DFT results

At the HSE level, Sr on Ag's site in Ag5(PO4)Se (space group P4/nmm) (site 2c at 0.25 0.25 0.03) (remark: further charges may be stable) shows a transition level ε(+1/0) measured from the VBM of 1.33 eV and a transition level ε(+1/0) measured down from the CBM of 0.02 eV.

According to PBE0, a pair made of hydrogen at an interstitial site and an oxygen-site vacancy in hafnium oxide (HfO2) (space group Pca21) has a transition level ε(−1/−3) measured from the VBM of 5.92 eV.

According to r²SCAN with HSE06 band edges, hydrogen at an interstitial site in zinc tungsten oxide (Zn2WO4) (space group C2/c) has a transition level ε(+1/−1) measured from the VBM of 1.27 eV and a transition level ε(+1/−1) measured down from the CBM of 0.60 eV.

According to r²SCAN with HSE06 band edges, a titanium-site vacancy in Ti2Ni2AlBi intermetallic (space group I-42d) (remark: further charges may be stable) has a transition level ε(0/−1) measured from the VBM of 0.21 eV, a transition level ε(0/−1) measured down from the CBM of 0.45 eV, a transition level ε(−1/−2) measured from the VBM of 0.51 eV, a transition level ε(−1/−2) measured down from the CBM of 0.15 eV, a transition level ε(−2/−3) measured from the VBM of 0.55 eV and a transition level ε(−2/−3) measured down from the CBM of 0.11 eV.